First-principles data

Ni8Co2Mn (C2/m, #12) by r2SCAN meta-GGA => total magnetic moment per atom 1.2 Bohr magnetons per atom